## NiPd₂ [Pnma]
DFT-r2SCAN results
net magnetization: 0.54 μB/atom

## Ti₈Al₃ [C2/m]
DFT-r2SCAN results
net magnetization: 0.00 μB/atom

## CoNi₃Pt₁₂ [P4/mmm]
DFT-r2SCAN results
net magnetization: 0.51 μB/atom

## Rb₃Pb₄F₁₂ [Im3̄]
DFT-r2SCAN results
net magnetization: 0.00 μB/atom

## MgZr₂Co₂ [P4/mbm]
DFT-r2SCAN results
net magnetization: 0.00 μB/atom

## CsCu2GeF8 [C2/m]
DFT-r2SCAN results
net magnetization: 0.08 μB/atom

## RbNp₂Br₇ [Cmmm]
r²SCAN+rVV10 results
net magnetization: 0.80 μB/atom

## CeNiAs2 [I4/mmm]
DFT-r2SCAN results
net magnetization: 0.00 μB/atom

## ZrAuAl [Pnma]
DFT-r2SCAN results
net magnetization: 0.18 μB/atom

## C₃₀H₃₀Fe₂N₆O₁₁ [C2]
r²SCAN+rVV10 results
net magnetization: 0.00 μB/atom

## C26H26Cu2N8O8 [P-1]
r²SCAN+rVV10 results
net magnetization: 0.01 μB/atom

## LaCoNi2 [R-3m]
DFT-r2SCAN results
net magnetization: 0.00 μB/atom

## Sr₂CuO₂F₂ [I4/mmm]
r²SCAN+U results
net magnetization: 0.00 μB/atom

## MnRu₅Ir₆ [Cmmm]
DFT-r2SCAN results
net magnetization: 0.00 μB/atom

## Cu₃Al₂(SeO₃)₆ [P2₁/c]
r²SCAN+U results
net magnetization: 0.00 μB/atom

## CrVO₃ [C2]
r²SCAN+U results
net magnetization: 0.00 μB/atom

## C₈H₁₀CuN₈O₆ [P1̄]
r²SCAN+rVV10 results
net magnetization: 0.03 μB/atom

## YCo₂Al₃ [Cmcm]
DFT-r2SCAN results
net magnetization: 0.00 μB/atom

## Na₄NiSeO₆ [C2]
r²SCAN+U results
net magnetization: 0.00 μB/atom

## Ba2CoInO5 [P21]
r²SCAN+U results
net magnetization: 0.00 μB/atom

## SrBiPuO6 [P-31c]
DFT-r2SCAN results
net magnetization: 0.00 μB/atom

## Nb₆MnCu [I4/mmm]
DFT-r2SCAN results
net magnetization: 0.00 μB/atom

## FeCo₄Ga₅ [P4/mmm]
DFT-r2SCAN results
net magnetization: 0.00 μB/atom

## Li₄Y₃PuTe₈ [R3̄m]
r²SCAN+rVV10 results
net magnetization: 0.31 μB/atom

## K3Li2HgF8 [P-3m1]
DFT-r2SCAN results
net magnetization: 0.07 μB/atom

## C₁₂H₁₄CuO₇P₂ [C2/c]
r²SCAN+rVV10 results
net magnetization: 0.00 μB/atom

## W2Ni5Pt5 [C2/m]
DFT-r2SCAN results
net magnetization: 0.00 μB/atom

## Mg2ZrZn [Pmma]
DFT-r2SCAN results
net magnetization: 0.00 μB/atom

## Ti₂MnCo₅B₂ [P4/mbm]
DFT-r2SCAN results
net magnetization: 0.54 μB/atom

## CaMnTi₂O₆ [P4₂mc]
r²SCAN+U results
net magnetization: 0.00 μB/atom

## Ni₃Ir [Cmmm]
DFT-r2SCAN results
net magnetization: 0.63 μB/atom

## Gd6PuO12 [R-3]
DFT-r2SCAN results
net magnetization: 0.00 μB/atom